Simulation summary

PBE+D3(BJ) gives Na6AsPS8 in P-4 (remark: doubtful: it includes the strain energy of another functional's geometry) an E_mix (ref. Na₃PS₄ and Na₃AsS₄, both P4̄21c) of 0.902 meV per atom.

PBE+D3(BJ) gives a two-dimensional crystal of SnCuO₂ in P4mm, no. 99 (N = 3 layers) a cleavage energy of 0.40 J/m^2.

PBE gives Mg₂ZnO₃(001) in Immm, no. 71 (9.1 Å thick layer) an average distance from each atom to its closest neighbor of 2.049 angstrom, a height difference between the highest and lowest nuclei in the film of 7.572 angstrom and a minimum interatomic distance of 2.007 angstrom.

r2SCAN gives ordered AlSb₀.₂P₀.₄As₀.₄ in P1, no. 1 (remark: doubtful) a CBM effective mass of 0.33 m₀.

PET-MAD-S 1.6+D3(BJ) (machine-learned potential) predicts that ordered YGa₀.₇₅Al₀.₂₅N₂ in Pm, no. 6 has a ΔHf of -1.21 eV per atom.

PBEsol gives α-Ga₂O₃(101̄1) (8.3 Å thick layer) an average distance from each atom to its closest neighbor of 1.849 angstrom, a height difference between the highest and lowest nuclei in the film of 8.082 angstrom and a minimum interatomic distance of 1.790 angstrom.

PBE predicts that ordered In₀.₂Al₀.₈P₀.₆As₀.₄ in Cm, no. 8 has a lowest optical-branch frequency at the BZ center (negative for an imaginary mode) of 59.02 cm⁻¹.

SCAN predicts that rock-salt ScP in Fm3̄m, no. 225 has a mean density of states in a window of roughly ±0.2 eV centred on EF of 0.102 states/eV per atom.

PBE gives a neutral Ag-on-As antisite (4-fold site) in CeAgZnAs2 in P3m1 (30-atom cell) (remark: doubtful: the moment doesn't fit the electron count, so bands are partly filled on this k-mesh) a total magnetic moment per cell of 6.143 μ_B and a maximum local spin moment of 0.903 μ_B.

PET-OMat-S (machine-learned potential) predicts that AuCu₂ in P3̄m1, no. 164 has a ΔHf of 0.04 eV per atom.

r2SCAN+D3(BJ) predicts that a two-dimensional crystal of ZnGeCl₆ in C2, no. 5 (1-layer-thick film) has a ΔHf of -1.07 eV per atom.

PBEsol gives a film, in (001) orientation, of CrP (approximately 9 Å thick) (remark: doubtful) a mean density of states in a window of roughly ±0.2 eV centred on EF of 1.183 states/eV per atom.

PET-OMat-S (machine-learned potential) predicts that fcc Ni(111) (10.2 Å thick layer) has a surface energy γ of 2.05 J/m^2. Experiment gives Ni (Fm-3m) a mean surface energy of 1.94 J/m² (at melting point, in vacuum, zero creep).

PBEsol gives AgIn(112̄0) in P6̄m2, no. 187 (11.1 Å thick layer) a surface energy γ of 0.58 J/m^2.

BLYP predicts that Ru₂Pt(010) in Immm, no. 71 (3.8 Å thick layer) has a work function φ of 4.65 eV.

HSE06@PBE predicts that a film, in (100) orientation, of HfO₂ (approximately 10 Å thick) has an EA of 2.43 eV.